DFT (r2SCAN) run on monazite-type yttrium phosphate (remark: with a line 96% as strong at 1002 cm⁻¹) finished: wavenumber of the most intense infrared band in the 770–1250 cm⁻¹ region = 1034 cm^-1